DFT results

When a Si atom (bonded to 3 Si at 2.36 to 2.44 Å and 1 Ge at 2.66 Å; 2.2 Å from the defect's centre; 2.3 Å into the Si0.75Ge0.25 from the interface) at a Ge vacancy (charge 0; 0.5 Å into the Si0.75Ge0.25 from the interface) in a stack of SiO2 on Si0.75Ge0.25(001) strained to Si is calculated with PBEsol ΔSCF on HSE06 geometries (remark: atoms' shifts narrowly missed their lab check; one small model of the interface; the alloy is an ordered stand-in; atoms move off their sites; the frozen core made Si's shifts 12% too large in test molecules), the ΔBE(Si 2p) vs. the interior average of defect-free Si0.75Ge0.25 is 0.08 eV, the initial-state term of the Si 2p XPS chemical shift, measured from the mean peak position within the Si0.75Ge0.25 layer of the defect-free model is 0.25 eV and the Si 2p CLS, final-state term (zero at the mean line inside defect-free Si0.75Ge0.25) is -0.17 eV.

When Cu on Hf's site in monoclinic HfO2 (P21/c) (charge +1, spin 1, about C1 symmetry, nucleus: O with 1 Cu at 1.84 Å and 2 Hf at 2.32 to 2.41 Å, with the most spin) is calculated with HSE06 (remark: a lower, rearranged state exists; the ground state is unsure), the isotropic hyperfine interaction with the oxygen-17 nucleus is -31.9 MHz, the ¹⁷O anisotropic HFCC A_aniso (A∥ = A_iso + 2A_aniso) is -63.4 MHz, the quadrupolar coupling constant χ of oxygen-17 is -12.5 MHz, the η_Q is 0.66, the atomic spin population (Voronoi partitioning) is 0.896 electrons and the s-orbital spin population in the atom's PAW sphere is 0.014 electrons.

When Mo on Si's site in 4H-SiC (P63mc) (on the quasi-cubic site of Si, net spin 1 μB at charge +1 and 2 μB at charge 0) is calculated with DD-r²SCAN (remark: such values missed their lab check), the vertical photoluminescence energy for electron capture at charge +1 is 1.92 eV, the vertical photoionization energy for electron emission from charge state 0 is 2.60 eV, the E_em for hole capture at q = 0 (vertical, if radiative) is 0.91 eV and the vertical excitation energy from the VBM to the defect level, initial charge state +1 is 1.58 eV.

When a tellurium substitutional paired with a silicon vacancy in Si (charge +1, spin 1/2, about Cs symmetry, nucleus: Te with 3 Si at 2.59 to 2.60 Å, part of the defect, 3.74 Å from the atom with the most spin) is calculated with HSE06 (remark: the isotropic part lacks core polarization; in a test radical the isotropic part was over 25% off the all-electron value), the isotropic ¹²⁵Te hyperfine coupling a is -128 MHz and the axial ¹²⁵Te hyperfine coupling b (A∥ = a + 2b) is 6.87 MHz.

When single Ag atom on freestanding pristine monolayer 1H-WSe2 is calculated with r²SCAN+rVV10 (remark: not checked against measurements), the activation energy for penetration of the sheet from the site where it lands is 4.56 eV.

We ran harmonic transition-state theory on optB88-vdW//rev-vdW-DF2 on RuO3(OH)* → RuO3* + OH* on Ru(10-11) (remark: the same calculation in rev-vdW-DF2 missed its lab check on barriers; a bond is so stretched that an adsorbate may be little more than its pieces) and found that its log10 k_fwd (s⁻¹) at 200 °C is 9.3, its log10 k_fwd (s⁻¹) at 300 °C is 10.1 and its log10 k_fwd (s⁻¹) at 400 °C is 10.6.

We ran ωB97M-V/SMD//B3LYP-D4 on Ga-O cleavage by aqueous HO2⁻ (O-O bond preserved) in a Ga(OH)2(H2O)-OGa(OH)2(H2O) cluster representing Ga2O3 (1 M etchant, 3 more waters treated explicitly, bond from the metal to the incoming group forms first) (remark: this method missed its lab check; includes the metal's uptake of water; the metal may hold too few waters; forms with a further bridge, which can be much lower, were left out) and found that its ΔE_elec of the reactant complex vs. separated reactants is -138.2 kJ mol⁻¹, its electronic energy change from the separated reactants to the first transition state (forming the Ga-O bond) is -97.5 kJ mol⁻¹, its relative electronic energy of IM1 with the bond uncleaved and a new non-water group on the metal center (separated reactants as zero) is -102.8 kJ mol⁻¹, its relative electronic energy of TS2 (H transfer, separated reactants as zero) is -99.5 kJ mol⁻¹, its electronic energy of the second intermediate (bond intact, new non-water ligand on the metal) relative to separated reactants is -111.6 kJ mol⁻¹ and its electronic energy change from the separate reactants to transition state 3 (2 hydrogen transfers) is -91.6 kJ mol⁻¹.

When the isolated neutral Ge–W diatomic system (lowest-energy state found, classical scattering from the repulsive branch, as a function of c.m. collision energy) is calculated with scalar-relativistic ωB97M-V (remark: not checked against measurements), the momentum-transport cross section for collisions at 100 eV is 4.59 Å², the momentum-transport cross section for collisions at 300 eV is 2.94 Å², the momentum-transport cross section for collisions at 1000 eV is 1.67 Å² and the momentum-transport cross section for collisions at 3000 eV is 0.939 Å².

We ran transition-state theory on optB88-vdW//r²SCAN+rVV10 on tricarbonyl(trimethylenemethane)ruthenium adsorbed on SiOCH, modeled as methylated amorphous SiO2 with 2.8 Si-CH3 and 1.4 OH per nm² (1.45 nm² periodic slab, gas held at 10 Pa) (remark: not checked against measurements; one patch of a glass that a learned potential made; the slab may have a lower form) and found that its common logarithm of the fraction of sites occupied by the intact molecule at equilibrium at 250 °C, disregarding reactions is -6.8.

We ran HSE06-D3(BJ) on r²SCAN+rVV10 geometries on a parallel bilayer of CdI2-type ZnCl2 on H-MoTe2 in AbA CaB stacking (stacking listed bottom to top, anions in uppercase, layers strained to a common in-plane lattice constant) (remark: not checked against measurements; sensitive to the layer spacing, which this method didn't relax) and found that its relative energy vs. AbA BcA stacking is 12.28 meV per unit cell.

We ran r²SCAN-D4//ωB97X-D3(BJ) on the gas-phase ion-pair formation e⁻ + SiF(NMe2) → Si(NMe2)⁺ + F⁻ + e⁻ (remark: not checked against measurements) and found that its 0 K thermochemical threshold energy is 9.51 eV.

When an In atom (with a share of the trapped electrons; neighbours O at 2.11, 2.18, 2.21 and 2.38 Å; nearest metal Ga at 2.76 Å; 3.03 Å from the defect) at interstitial H (charge -1; as a hydroxyl; nearest metals Zn at 2.7 Å, Ga at 2.7 Å, Zn at 2.7 Å, In at 2.8 Å and In at 3.0 Å) in amorphous 4:2:3 indium-gallium-zinc oxide is calculated with HSE06 ΔSCF on r²SCAN geometries (remark: not checked against measurements; a learned potential made the glass; metals trap two of the electrons, and in HSE06 such forms are almost never as stable as charge +1; includes a lasting rearrangement of the glass; without the cell's charged background, about 0.2 eV higher per unit of positive charge), the ΔE_B(In 3d) with respect to the pristine-film In average is -0.15 eV.

When the gas-phase oxidative addition Ru(Me-amd)2(CO) + NH3 → RuH(Me-amd)2(NH2)(CO) (Me-amd: N,N'-dimethylacetamidinate) is calculated with ωB97X-D3(BJ) (remark: a species has a lower, rearranged form), the Hirshfeld partial charge on Ru in the reaction product is 0.51 e.

When the reaction Mo(PhEt)2 → C16H19Mo* + H* (by C-H scission; Mo(PhEt)2 = bis(ethylbenzene)molybdenum) at a full inhibitor layer of pyridine (bound by pyridine → C5H4N* + ½ H2; 4.6 per nm²) on bare Mo(110) (1.54 nm² cell, gas at 10 Pa) is calculated with transition-state theory on optB88-vdW//r²SCAN+rVV10 (remark: not checked against measurements; a structure isn't fully relaxed; assumes that the H is carried off; with estimated vibrations), the log10 of the net rate per site in s⁻¹ at 150 °C, ignoring competing reactions is -12.4, the log10 of the net rate per site in s⁻¹ at 250 °C, ignoring competing reactions is -10.4 and the log10 of the net rate per site in s⁻¹ at 350 °C, ignoring competing reactions is -9.1.

When the gas-phase ion-pair formation e⁻ + MoH(CO) → Mo(CO)⁺ + H⁻ + e⁻ is calculated with B2GP-PLYP-D3(BJ)//ωB97X-D3(BJ) (remark: not checked against measurements), the 0 K thermochemical threshold energy is 8.52 eV.

We ran LAK ΔSCF on r²SCAN geometries on an O atom (of a hydroxyl; neighbours Ga at 1.98 Å (which has 5 O), Ga at 2.10 Å (5 O), In at 2.14 Å (6 O); H at 1.005 Å; 1.01 Å from the defect) at interstitial H (charge +1; as a hydroxyl; nearest metals Ga at 2.5 Å, Ga at 2.6 Å, In at 2.7 Å, In at 2.8 Å and In at 2.9 Å) in amorphous ternary oxide containing indium and gallium in a mole ratio of 2 to 1 (remark: a learned potential made the glass; without the cell's charged background, about 0.2 eV higher per unit of positive charge) and found that its ΔE_B(O 1s) with respect to the pristine-film O average is 1.61 eV.

We ran ωB97X-D3(BJ) on gaseous AsO2Br⁺ (doublet, cation of: bromodioxoarsenic) and found that its maximum Hirshfeld N_α − N_β on one O atom is 0.91 and its spin population (Hirshfeld) of the bromine atom is 0.04.

We ran scalar-relativistic PBE0 on the isolated neutral Mg–Zr diatomic system (lowest state found, referenced to the free atoms) (remark: not checked against measurements) and found that its interaction potential at an internuclear distance of 1.8 Å is 5.555 eV, its interaction potential at an internuclear distance of 2 Å is 2.625 eV, its interaction potential at an internuclear distance of 2.2 Å is 1.026 eV, its interaction potential at an internuclear distance of 2.4 Å is 0.133 eV and its interaction potential at an internuclear distance of 2.6 Å is -0.346 eV.

When the reaction of adsorbed Si3H8 with adsorbed Cl to form adsorbed SiH3SiH2SiH2 and adsorbed HCl on the Si-terminated (110) facet of Mo3Si is calculated with rev-vdW-DF2, the Si-H separation at the saddle point for the dissociating bond is 2.05 angstrom, the TS H···Cl distance (bond formation) is 1.58 angstrom, the transition-state imaginary-mode wavenumber with immobile slab atoms, sign dropped is 771 cm⁻¹, the q_Bader(ads) at the TS is -0.76 e and the ZPVE correction to the forward barrier height is -0.13 eV.

When the reaction Hf(OtBu)4 → Hf(OtBu)3* + OtBu* (Hf(OtBu)4 = tetrakis(tert-butoxo)hafnium) at a full inhibitor layer of butylphosphonic acid (bound by BuPO3H2 → PC4H10O3* + ½ H2; 5.4 per nm²) on W (110), bare (lateral cell area: 1.48 nm²) is calculated with rev-vdW-DF2//r²SCAN+rVV10 (remark: not checked against measurements; a structure isn't fully relaxed; a surface atom is drawn up, over an unknown barrier; the top may be a constrained point on the way into the layer), the TS energy relative to separated reactants is 9.12 eV and the shift of the transition-state energy by the inhibitor, inhibited less uninhibited surface, each at its best site is 11.36 eV.

When a free-standing (100) nanofilm (thickness 0.5 nm) of P1 Ta1 (I41md) (thickness of 3 atomic planes) is calculated with PBEsol on rescaled r²SCAN geometries (remark: this method missed its lab check on elements' work functions), the electron work function is 4.73 eV.

When an O vacancy near the interface of amorphous HfO2 on amorphous SiO2 (0.3 Å into the amorphous HfO2 from interface 1, total charge 0, reaction: the O vacancy + H2 → 2 H on its cations) is calculated with HSE06 + transition-state theory with a kT/h prefactor (remark: one path at one site in one model; the H2 is bound to the site; not checked against measurements), the decadic logarithm of the ZPVE-corrected rate constant of the reverse reaction in s⁻¹ at 125 °C is -3.9 and the decadic logarithm of the ZPVE-corrected rate constant of the reverse reaction in s⁻¹ at 400 °C is 3.2.

When the gas-phase dissociative ionization e⁻ + GeMe2(NMe2) → GeMe(NMe2) + CH3⁺ + 2 e⁻ is calculated with r²SCAN-D4//ωB97X-D3(BJ) (remark: not checked against measurements), the 0 K thermochemical threshold energy is 11.58 eV.

When Na single atom + 2 V_S (adjacent, both top layer) in free-standing 1H-WS2 monolayer (transition-state structure for through-plane migration across the sheet) is calculated with r²SCAN+rVV10, the height above the mid-plane of the sheet is 0.09 angstrom, the Bader charge on the Na atom is 0.76 e, the Hirshfeld magnetic moment of Na is 0.01 Bohr magnetons, the net magnetic moment (spin) is 1 Bohr magnetons, the shortest sodium–sulfur distance is 2.52 angstrom and the shortest sodium–tungsten distance is 2.57 angstrom.